tetragonal Ta4Zn5 [I4/mmm] by r²SCAN -> average imaginary part of the interband relative permittivity (800–2500 nm) 24
orthorhombic Ca4Pt3Au [Pmm2] by r²SCAN -> average imaginary part of the interband relative permittivity (800–2500 nm) 12
monoclinic La2Ir2Zn3 [C2/m] by r²SCAN -> average imaginary part of the interband relative permittivity (800–2500 nm) 34
Ti2Pd5 [C2/c] by r²SCAN -> average imaginary part of the interband relative permittivity (800–2500 nm) 43
D022-TiGa3 by r²SCAN -> average imaginary part of the interband relative permittivity (800–2500 nm) 16
orthorhombic RbLuCuTe3 [Cmcm] by r2SCAN+rVV10 -> average imaginary part of the interband relative permittivity (800–2500 nm) 6.4
tetragonal YAg8Zn4 [I4/mmm] by r²SCAN -> average imaginary part of the interband relative permittivity (800–2500 nm) 50
BaAg2SnGe [I4mm] by r²SCAN -> average imaginary part of the interband relative permittivity (800–2500 nm) 11
tetragonal Sc3Ni2Al [P4/mmm] by r²SCAN -> average imaginary part of the interband relative permittivity (800–2500 nm) 21
Zr2Ni [Pnma] by r²SCAN -> average imaginary part of the interband relative permittivity (800–2500 nm) 38
tetragonal TaPt9Zn2 [P4/mmm] by r²SCAN -> average imaginary part of the interband relative permittivity (800–2500 nm) 34
tetragonal CaCo2Si2N [I4/mmm] by r²SCAN -> average imaginary part of the interband relative permittivity (800–2500 nm) 12
tetragonal Sc8InS4 [I4/m] by r²SCAN -> average imaginary part of the interband relative permittivity (800–2500 nm) 35
monoclinic PdSbSe4 [C2/m] by r2SCAN+rVV10 -> average imaginary part of the interband relative permittivity (800–2500 nm) 15
orthorhombic TaRh6Zn5 [Cmmm] by r²SCAN -> average imaginary part of the interband relative permittivity (800–2500 nm) 30
rhombohedral AuSb2As [R-3m] by r²SCAN -> average imaginary part of the interband relative permittivity (800–2500 nm) 72